Calculated properties

RPBE gives 7 atomic layers of N-terminated rocksalt TaN(111) between CsCl-type RuAl(110) leads (bottom/middle/top, surface cell ratio 8:12:8, ε$_{max}$ = 3%, in-plane rotation of close-packed rows between adjacent crystals 7° (lower interface), 7° (upper interface)) (remark: the same calculation in r2SCAN missed its lab check; an idealized interface; a layer is distorted or partly rebuilt; counted to the lower form of the bare face) a work of adhesion at the bottom RuAl/TaN interface of 1.20 J m⁻² and a W$_{adh}$ of the upper RuAl on TaN of 1.23 J m⁻².